Calculated properties

Crystal	Symmetry	System	Theory	Remark	Base-10 logarithm of the diffusivity D (m²/s) at 100 °C	Base-10 logarithm of the diffusivity D (m²/s) at 400 °C	Base-10 logarithm of the diffusivity D (m²/s) at 800 °C	Diffusion activation energy Q (from the slope of the Arrhenius plot at 400 °C) [eV]	Common logarithm of the diffusion frequency factor D₀ in m²/s at 400 °C
tetragonal copper dialuminide	I4/mcm	diffusion of interstitial bromine, in the direction of most rapid transport, [001]	r2SCAN + harmonic transition-state theory	not checked against measurements; the small cell strains the interstitial, raising its energy; the small cell strains the saddle, raising its energy; the whole cell distorts at a saddle, so it may depend much on the cell's size; one saddle of the network is mostly a move of host atoms, with an assumed prefactor; one hop wasn't confirmed by a DFT saddle, so a barrier may be higher; most of the impurity would be trapped at vacancies, so a measured diffusivity would be lower	-23.6	-15.7	-12.1	1.31	-5.9